Ca3Nb2O8 [C2/m]; MACE-MPA-0 (machine-learned potential) (remark: without LO-TO splitting); highest-frequency Γ mode without LO–TO splitting 778 cm⁻¹